## amorphous ternary oxide containing gallium and zinc in a mole ratio of 1 to 1, Ga atom (neighbours O at 1.81, 1.86 and 1.89 Å; nearest metal Zn at 2.54 Å; 2.2 Å from the defect) with the most spin in its sphere at an O vacancy holding one H (charge 0; as H on metal; the missing O was bonded to 1 Ga and 3 Zn; nearest metals Zn at 1.7 Å, Zn at 2.0 Å, Ga at 2.2 Å, Zn at 2.7 Å and Ga at 3.3 Å)
r2SCAN meta-GGA results
remark: a learned potential made the glass; this form is never the stable one in HSE06
site-projected s spin magnetisation (PAW sphere): 0.076 electrons
on-site p spin magnetisation within the PAW radius: 0.088 electrons
d-orbital spin population in the atom's PAW sphere: 0.022 electrons

## second transition state in the aqueous cleavage of the Ge-H bond of GeH2(SiH3)-H (a cluster model of SiGe) by OH⁻, 3 further explicit waters, etchant at 1 mol/L, direct path with no adduct; at this point: H transfer
B3LYP-D4/C-PCM results
Ge(central)–H(leaving) bond length: 3.344 Å
abs(ν_imag): 1281 1/cm

## dimerized Si(100) (2×1) with a monolayer of H, one on each dimer atom, C atom (in CH3; bonded to 3 H, and to Si of the surface) of reacted GaMe3 (split into C2H6Ga (on Si) and CH3 (on Si)), adsorbate coverage of 0.85 per nm²
PBEsol ΔSCF on r2SCAN+rVV10 geometries results
remark: not checked against measurements; other products may be lower
C 1s binding energy shift with respect to C bound to 3 H and one Ga in gaseous trimethylgallium: -0.61 eV

## 3C-SiC (F-43m), Ge on Si's site next to a vacancy of Si, in the lowest form on its migration path
r2SCAN meta-GGA results
remark: not checked against measurements
defect relaxation volume for q = 0: -6.1 Å^3